First-principles data

crystal; space group; system; theory; remark; specific surface energy [J m⁻²]
InCuMgTe₃; Cm; (010) slab, film thickness 6.6 Å; DFT-PBEsol; -; 0.37
In₃Pt₂Y₂; C2/m; (100) slab, film thickness 9.5 Å; PET-OMAD-S (machine-learned potential); -; 1.17
In₂Ni₂Ca; C2/m; (110) slab, film thickness 11.1 Å; DFT-HSE06; doubtful: it includes the strain energy of another functional's geometry; 1.01
CaMg2Cu2; Cmc21; (110) surface, 8.1 Å film; DFT-PBEsol; -; 1.00
V₄SbSe₈; F-43m; (001) slab, film thickness 10.2 Å; optPBE-vdW; doubtful: it includes the strain energy of another functional's geometry; 0.29
TlCl; Fm-3m; (001) slab, film thickness 19.0 Å; LAK; doubtful: it includes the strain energy of another functional's geometry; 0.12
RhIrW₂; I4/mmm; (100) slab, film thickness 9.7 Å; PET-OMat-S (machine-learned potential); -; 3.14
SnAu₂Sb; R3m; (11-20) slab, film thickness 10.3 Å; HISS+SOC; doubtful: it includes the strain energy of another functional's geometry; 0.33
Mn3Ge; P63/mmc; (10-11) surface, 6.0 Å film; DFT-HSE06; doubtful: it includes the strain energy of another functional's geometry; 1.19
Hg₃STe₂; Imm2; (010) slab, film thickness 13.4 Å; PET-MAD-S 1.6 (machine-learned potential); -; 0.16
Ag₂CaLi₂P₂; R-3m; (10-11) slab, film thickness 10.9 Å; GAM; doubtful: it includes the strain energy of another functional's geometry; 0.66
ordered InAs₀.₂Sb₀.₈; R-3m; (11-20) slab, film thickness 6.3 Å; HSE12s; doubtful: it includes the strain energy of another functional's geometry; 0.43
La₄N₂O; R-3m; (11-20) slab, film thickness 7.2 Å; DFT-r2SCAN; -; 0.93
Ni₄Pd; C2/m; (100) slab, film thickness 10.8 Å; DFT (LDA); doubtful: it includes the strain energy of another functional's geometry; 2.78
GaNaO₂; I-42d; (110) slab, film thickness 5.5 Å; DFT-HSE06; -; 1.14
orthorhombic RuB₂; -; (100) slab, film thickness 5.7 Å; WC; doubtful: it includes the strain energy of another functional's geometry; 2.80
Cr₂Sc₂CSi₂; C2/m; (100) slab, film thickness 12.7 Å; DFT-PBEsol; -; 2.81
Sn₂SbSe₄; Fdd2; (100) slab, film thickness 6.9 Å; rMS-RPBEl; doubtful: it includes the strain energy of another functional's geometry; 0.13
VO₂; I4/m; (100) slab, film thickness 10.0 Å; DFT (LDA); doubtful: it includes the strain energy of another functional's geometry; 0.73
KCN; Cc; (010) slab, film thickness 6.5 Å; PET-OMAD-S (machine-learned potential); doubtful; 0.18
SnAg₅Mg₄; P4/mmm; (110) slab, film thickness 9.6 Å; PET-MAD-S 1.6 (machine-learned potential); -; 0.82
LaSeO₃F; P2₁/m; (010) slab, film thickness 7.4 Å; DFT-r2SCAN; doubtful: the cells may differ in a second way, such as a distortion that only some of them made, so their differences needn't come from the stated change; 0.38
MoPt4; I4/m; (100) surface, 6.2 Å film; GAM; doubtful: it includes the strain energy of another functional's geometry; 2.48
Na₂RbSbO₄; I-42m; (100) slab, film thickness 8.9 Å; DFT-PBEsol; -; 0.52